First-principles data

Compound; Symmetry; Method; h⁺ polaron eff. mass [m₀]
Sr2GeSe4; #4; r2SCAN+rVV10 and r2SCAN; 1.5
BeCN2; #119; r²SCAN; 1.3
magnesium metavanadate; #12; r²SCAN; 20
BaNiTeO6; #149; r2SCAN+U; 19